Calculated properties

Calculations on thermal ALD of TiSi₂ on Si-terminated C54 TiSi₂(111) using TiI₄ followed by Si₂H₆ (doses: 10 Pa for 2 s then 100 Pa for 10 s, with 5 s purges) with a mean-field microkinetic model on r2SCAN+rVV10//rev-vdW-DF2 (worse than guessing on published processes) (remark: this model missed its lab check; some by-products' volatility is assumed; saturation is unsure, as dense layers rebuild the surface; no growth of TiSi2; that may be false, as this functional puts deposition too far uphill) yield a net Si GPC at 400 °C of 0.011 atoms/nm² and a net Ti GPC at 400 °C of 0.0053 atoms/nm². With harmonic transition-state theory on r2SCAN+rVV10//rev-vdW-DF2, we obtain for Al(CH₃)ClI* → Al(CH₃)I* + Cl* on the Al-terminated Al₃Ta(110) surface (remark: the same calculation in rev-vdW-DF2 missed its lab check on barriers; no saddle was found on the path) a log10 of the forward rate constant in s⁻¹ at 200 °C of 8.3, a log10 of the forward rate constant in s⁻¹ at 300 °C of 9.3, a log10 of the forward rate constant in s⁻¹ at 400 °C of 10.0 and a log10 of the reactive sticking probability at 300 °C of 0.0.